First-principles data

1. NbMoO₄ [Cmmm]: r2SCAN+U+rVV10 cell volume per atom 11.9 A^3/atom
2. CdO [Pm-3m]: HSE06 enthalpy of formation -0.57 eV/atom [measured: CdO (fcc, Fm-3m): formation enthalpy = -258.2 kJ/mol (298 K)]
3. Ti₆Ga₂C(101̄1) slab [P3̄m1]: r2SCAN surface energy 2.13 J m⁻²
4. GdAg3Br6 [C2], (001) surface: r2SCAN+rVV10 surface energy 0.22 J m⁻²
5. ZrMoO₄ [I4₁/amd]: r2SCAN+U+rVV10 maximum local magnetic moment 1.30 μ_B, μ_0M 0.37 T, energy change from FM to the most stable non-FM ordering 1 meV per magnetic atom
6. Bi4Si3O12 [I-43d]: r2SCAN mass per unit volume 6.74 g/cm^3, formation energy with respect to competing phases -24 meV atom⁻¹, E_coh 5.19 eV/atom [measured: density = 6.6 g/cm³ (eulytite, 298 K, specific gravity)]
7. Ag₄HgSi₂S₇ [Cc]: r2SCAN magnetic moment 0.00 μB per atom
8. Ca₂HfO₄ [Pbam]: a calculation of effective masses (r2SCAN on HSE06's structure, without spin-orbit coupling) energy separation to the next band at the valence band maximum 0.22 eV
9. BaAg₂Ge₂(102) slab [I4/mmm]: r2SCAN (remark: perhaps lowered by a distortion) surface energy 0.75 J m⁻²
10. Pt₃Ag₂ [R3̄m], interstitial B (Bᵢ): r2SCAN binding energy of a single interstitial B atom 1.14 eV, relaxation volume Ω_rel of an interstitial boron atom 9.9 Å3, total magnetic moment of the cell with one extra B atom relative to the pristine cell 0.00 μ_B
11. Zn₄(P₂S₆)₃ [C2/m]: the study of doping limits (r2SCAN+rVV10, against HSE06's band edges) E_pin(p-type) − E_VBM 0.14 eV
12. NaYIrO₄(010) slab [Pnma]: r2SCAN surface energy 1.28 J m⁻²
13. Sc₂TiO₅ [Cmc2₁]: r2SCAN (on a learned potential's structures, which DFT didn't relax again where its forces were small, with any size correction from that potential's own relaxations) migration energy E_m of H_i along the easiest route 0.379 eV
14. LiCo₄O₈ [R3̄m]: r2SCAN calculated smallest direct gap 0.38 eV
15. Th₂SnN₂ [I4/mmm]: r2SCAN cell volume per atom 23.5 A^3/atom
16. Fe2CoGa [F-43m], dilute Cu solute: r2SCAN enthalpy of solution of Cu -0.31 eV, enthalpy of dissolution per Cu atom at saturation -0.15 eV, change in crystal volume on incorporating a single copper impurity 1.0 Å3, enthalpy of solution at saturation relative to that from the pure element 0.16 eV
17. MnFe3Al4 [P4/mmm]: r2SCAN cell volume per atom 12.8 A^3/atom
18. NbTeSe [P3m1], no spin: r2SCAN+D4 mass per unit volume 6.69 g/cm^3, total DOS at the Fermi energy 0.724 per eV per atom
19. SrCa₂CdO₄ [R3̄m]: r2SCAN bulk modulus K 116 GPa
20. Zn₂AsN₃ [Cmc2₁]: HSE06 calculated smallest direct gap 3.18 eV, mass per unit volume 5.95 g/cm^3, formation energy with respect to competing phases 82 meV atom⁻¹
21. BaZnBi2 [I4/mmm]: PBEsol mass per unit volume 8.39 g/cm^3, formation energy with respect to competing phases 16 meV atom⁻¹, total DOS at the Fermi energy 0.20 per eV per atom [measured: density = 7.98 g/cm³ (SrZnBi2 type, single crystal, X-ray density, X-ray diffraction)]
22. Ag8In7HfTe8Se8 [C2]: r2SCAN+rVV10 G 11 GPa, Young's modulus E 31 GPa
23. Cd3BeTe4 [P-43m], (210) surface: r2SCAN surface energy 0.35 J m⁻²
24. CuHg2InSe4 [Cm]: r2SCAN cell volume per atom 26.9 A^3/atom
25. Nb₃Ni₃C(110) slab [Fd3̄m], slab: large: RPBE RPBE-calculated hydrogen adsorption energy ΔE_H* -0.804 eV
26. SrMg5Ge2 [Immm]: r2SCAN G 36 GPa, Young's modulus E 86 GPa
27. NiAs-type TiAs [P63/mmc]: r2SCAN G 73 GPa, Young's modulus E 183 GPa
28. ScHfSb [I4/mmm]: r2SCAN+rVV10 G 47 GPa, Young's modulus E 121 GPa
29. HfSeI(100) slab [P4₂/mmc]: r2SCAN hydrogen adsorption energy calculated with the r²SCAN functional -0.09 eV
30. Ba2LaRuO6 [C2/m]: the RPA on the spins' coupling (on r2SCAN+U's orbitals) E_AFM − E_FM (RPA) -27 meV per magnetic atom
31. YbSn [P4/mmm]: r2SCAN+rVV10 mass per unit volume 9.37 g/cm^3, formation energy with respect to competing phases -13 meV atom⁻¹, E_coh 3.63 eV/atom, total DOS at the Fermi energy 0.61 per eV per atom
32. LiPd [P-6m2], (11-22) surface: r2SCAN electron work function 3.64 eV